1. Sn<sub>4</sub>AgSr in #11: DFT (r2SCAN) imaginary dielectric function ε<sub>2</sub> (interband only) at 3 eV 11, imaginary dielectric function ε<sub>2</sub> (interband only) at 5 eV 4.2